Simulation summary

We ran rev-vdW-DF2 on SiH3(NMe2) adsorbed on bare θ-TaN(0001), ending in Ta (coverage 1.12 per nm², intact) (remark: the surface is metastable, as it has a lower form; at best metastable, as a reacted form is lower in r2SCAN+rVV10) and found that its shortest interfacial Si-Ta bond, adsorbate Si to substrate Ta is 2.58 Å.